DFT (LDA) predicts that LaSb3O8 [Cm] (remark: doubtful: it includes the strain energy of another functional's geometry) has an E_form of -1.9 eV per atom.
DFT-PBEsol gives ordered Sn0.25Si0.75O2 [Pmmm] an electron effective mass m* of 0.35 m0.